First-principles data

compound; space group; method; density of states within about 0.4 eV of the Fermi level [states/eV per atom]
WMo2C3; P-6m2; DFT-PBE; 0.201